First-principles data

According to ωB97M-V//ωB97X-D3(BJ) (ωB97X-V for some structures), the gas-phase protolysis Ni(acac)2 + HCl → Ni(acac)Cl + Hacac (Hacac: acetylacetone (enol), acac: acetylacetonate) has a Eckart tunneling factor at the highest transition state (100 °C) of 1, a Eckart tunneling factor at the highest transition state (200 °C) of 1, a Eckart tunneling factor at the highest transition state (300 °C) of 1 and a Eckart tunneling factor at the highest transition state (400 °C) of 1.
According to PBE0-D3(BJ)//ωB97X-D3(BJ), the gas-phase dissociative electron attachment e⁻ + HfCl4(NCMe) → HfCl3(NCMe) + Cl⁻ (NCMe: acetonitrile) (remark: not checked against measurements) has a thermochemical threshold energy at 0 K of 0.98 eV.
According to PBEsol on r²SCAN geometries, slip by [100] on (013) in WSi2 (tungsten silicide) (I4/mmm) (interplanar spacing 2.00 Å at the slip plane) (remark: not checked against measurements) has a unstable stacking fault energy (relaxed only along the normal) of 3149 mJ/m².
At the PBEsol + Boltzmann transport with a constant mean free path level, boron carbide (B13C2) (r2SCAN-relaxed structure) (remark: the same calculation in r2SCAN missed its lab check) shows an apparent carrier density from the size of the mean Hall coefficient at 295 K of 5.15 ×10²² cm⁻³ and a Hall mobility at 295 K per nm of mean free path of 0.645 cm²/(V s).
At the HSE06 level, an interstitial C atom in sapphire (aluminium oxide) (net magnetization 1 μB (q = +1), 0 μB (q = 0), metastable geometry for q = 0) (remark: one charge is never the lowest (negative U)) shows a transition level above valence band (+1/0) of 4.31 eV and a transition level below conduction band (+1/0) of 3.81 eV.
According to harmonic transition-state theory on r²SCAN+rVV10//rev-vdW-DF2, MoO(NH2)Cl3* → MoO(NH2)Cl2* + Cl* on the Mo/N-terminated β-Mo2N(001) surface (remark: the same calculation in rev-vdW-DF2 missed its lab check on barriers) has a log10 of the forward rate constant in s⁻¹ (200 °C) of 11.2, a log10 of the forward rate constant in s⁻¹ (300 °C) of 11.5, a log10 of the forward rate constant in s⁻¹ (400 °C) of 11.7 and a log10 of the backward rate constant in s⁻¹ (300 °C, per site at unit coverages) of 3.8.
According to r²SCAN+rVV10//rev-vdW-DF2, the elementary step CH3C(C)CH3* + * → CH3C(C)CH2* + H* on Ru(10-15) (remark: the same calculation in rev-vdW-DF2 missed its lab check) has an activation barrier from the adsorbed reactant of 0.04 eV.
At the r²SCAN+SOC + Boltzmann transport with a constant mean free path level, IrGe (Pnma) (r2SCAN structure, axes b < a < c) (remark: not checked against measurements) shows a transverse orbital magnetoresistance Δρ/ρ (averaged over three axes, with field times mean free path at 100 T nm) of 1.4 %, a transverse orbital magnetoresistance Δρ/ρ (averaged over three axes, with field times mean free path at 1000 T nm) of 37 %, a longitudinal orbital magnetoresistance Δρ/ρ (averaged over three axes, with field times mean free path at 100 T nm) of 0.46 % and a longitudinal orbital magnetoresistance Δρ/ρ (averaged over three axes, with field times mean free path at 1000 T nm) of 14 %.
At the r²SCAN+rVV10 level, MeNH2 adsorbed on bare cubic TaN(100), distorted (non-dissociative adsorption, θ = 0.65 nm⁻²) (remark: the thin slab distorts; the surface is metastable, as it has a lower form) shows a deformation energy of the surface of 0.10 eV, a deformation energy of the adsorbate of 0.02 eV, an interaction energy of the deformed adsorbate and surface of -1.68 eV and a nonlocal dispersion term of the adsorption energy of -0.28 eV.
At the PBEsol on HSE06 geometries level, a vacancy–C defect pair (v_O–C_Si) in α-quartz silicon dioxide (P3221) (charge +1, spin 1/2, about C1 symmetry, nucleus: O with 2 Si at 1.62 Å, 1.62 Å from the atom with the most spin, the higher in isotropic coupling's size of 2 such) (remark: this charge is never the stable one) shows an isotropic ¹⁷O hyperfine coupling a of -96.3 MHz, an axial ¹⁷O hyperfine coupling b (A∥ = a + 2b) of -8.20 MHz, a quadrupole coupling eQVzz/h of ¹⁷O of -5.17 MHz and a net spin on the atom (in its Voronoi cell) of 0.062 electrons.
At the HSE06 level, an O–Hf defect pair (O_i–Hf_In) in InGaZnO4 (indium gallium zinc oxide) (P2/m) (Ga and Zn ordered in rows, charge +2, spin 1/2, on the In site with 6 O at a mean 2.19 Å, about Cs symmetry, nucleus: O with 1 O at 1.32 Å, 1 Ga at 2.22 Å and 1 Hf at 2.30 Å, part of the defect and with the most spin) shows a principal ¹⁷O hyperfine value (smallest in size) of 45.2 MHz, a principal ¹⁷O hyperfine value (middle in size) of 48.4 MHz, a principal ¹⁷O hyperfine value (largest in size) of -227 MHz and a core-polarization part of the isotropic ¹⁷O hyperfine coupling of 76.1 MHz.
At the r²SCAN+rVV10 level, the 180° domain wall on the (11-20) plane in wurtzite CdSe (a-plane (armchair) inversion domain boundary, -3% basal-plane biaxial strain) (remark: this method missed its lab check) shows an expansion across the wall of 15 pm.
According to HSE06, polar orthorhombic (Pca21) ZrO2 with Fe on 6.25% of the cation sites and compensating vacancies on 1.56% of the O sites (stress-free, one quasi-random Zr30Fe2O63 cell) (remark: not checked against measurements) has a computed band gap (counting any defect levels) of 4.0 eV.
According to r²SCAN+rVV10, the polar Pca2₁ phase of Hf0.25Zr0.75O2 with 6.25 cat.% Ce (stress-free, single Zr23Hf7Ce2O64 special quasirandom structure, collective polarization reversal through the nonpolar tetragonal intermediate) (remark: this method missed its lab check; real films switch at far lower fields) has an intrinsic coercive field from the path's steepest slope (forward) of 10.5 MV/cm and an intrinsic coercive field from the path's steepest slope (backward) of 10.1 MV/cm.
At the ωB97M-V/SMD//B3LYP-D4 with no outer waters level, [In(C2H3O2)2(H2O)4]+ in aqueous media (octahedral, singlet, ligand bound by 2 carboxyl O; ligand, in any protonation state: acetate) shows an intrinsic atomic orbital charge on In of 1.64 e, a mean intrinsic atomic orbital charge per acetate ligand of -0.58 e, a mean intrinsic atomic orbital charge per water ligand of 0.13 e and an intrinsic atomic orbital charge on the most positive H of 0.442 e.
According to transition-state theory on rev-vdW-DF2//r²SCAN+rVV10, the reaction OH* + H2 → H* + H2O on amorphous MoO3 slab with a surface OH density of 4.1 per nm², modeling the native oxide on molybdenum (in-plane cell area 1.46 nm², pressure of the gas 10 Pa) (remark: r2SCAN+rVV10 missed its lab check on barriers; a higher saddle may lie on the way; a lower path may exist; one patch of a glass that a learned potential made) has a Arrhenius activation energy of the reaction from the adsorbed state (250 °C) of 1.31 eV, a log10 of the rate constant of the reaction from the adsorbed state in s⁻¹ (250 °C) of -1.6, a log10 of the reverse rate constant in s⁻¹ (250 °C) of 12.9 and a log10 of the reaction probability per collision (250 °C) of -17.5.